When MnIn12 in Im-3 is calculated with PBEsol, the reflectivity R(λ = 589 nm) is 83.54 %, the refractive index n (λ = 589 nm) is 1.821, the imaginary refractive index (589 nm) is 6.024, the refractive index n (λ = 193 nm) is 0.206 and the imaginary refractive index (193 nm) is 1.867.

When Hf4CO2N in P4/mmm is calculated with MACE-MPA-0 (machine-learned potential), the Hill-averaged shear modulus G_H is 95.87 GPa, the Hill-averaged Young's modulus is 255.6 GPa, the stiffness matrix element C11 is 419.1 GPa, the stiffness matrix element C12 is 225.1 GPa, the stiffness matrix element C13 is 148.4 GPa and the stiffness matrix element C33 is 423.5 GPa.